compound; space group; functional; result
intermetallic La3Ag3Zn8; Immm, No. 71; DFT (r2SCAN); resistivity times mean free path along worst axis 36.6 ×10⁻¹⁶ Ω m²
Zr2SiAsS2; P-4m2, No. 115; DFT (r2SCAN); resistivity times mean free path along worst axis 104 ×10⁻¹⁶ Ω m²
intermetallic Ru2GaSn; P4/mmm, No. 123; DFT (r2SCAN); resistivity times mean free path along worst axis 11.5 ×10⁻¹⁶ Ω m²
intermetallic SrCuZn; P-6m2, No. 187; DFT (r2SCAN); resistivity times mean free path along worst axis 16.8 ×10⁻¹⁶ Ω m²
Zr6Bi2Sb (zirconium bismuth antimonide); P-62m, No. 189; DFT (r2SCAN); resistivity times mean free path along worst axis 34.6 ×10⁻¹⁶ Ω m²
Mg2ZnSi (magnesium zinc silicide); Amm2, No. 38; DFT (r2SCAN); resistivity times mean free path along worst axis 20.2 ×10⁻¹⁶ Ω m²
Pd5Ga2Ge (palladium gallium germanide); Pbam, No. 55; DFT (r2SCAN); resistivity times mean free path along worst axis 18.8 ×10⁻¹⁶ Ω m²
intermetallic SrLa5Bi6; C2/m, No. 12; r2SCAN+rVV10; resistivity times mean free path along worst axis 45.1 ×10⁻¹⁶ Ω m²
BaIr2GaGe (barium iridium gallium germanide); P4/nmm, No. 129; DFT (r2SCAN); resistivity times mean free path along worst axis 23.8 ×10⁻¹⁶ Ω m²
intermetallic CrCoIr2; Amm2, No. 38; DFT (r2SCAN); "resistivity times mean free path along worst axis 11.2 ×10⁻¹⁶ Ω m²; spin polarisation of current -42 %"
Sr3Rh2Pd2Sb4 (strontium rhodium palladium antimonide); P-3m1, No. 164; r2SCAN+rVV10; resistivity times mean free path along worst axis 744 ×10⁻¹⁶ Ω m²
Ba5RhAu2O (barium rhodium gold oxide); Cmc21, No. 36; DFT (r2SCAN); resistivity times mean free path along worst axis 66.1 ×10⁻¹⁶ Ω m²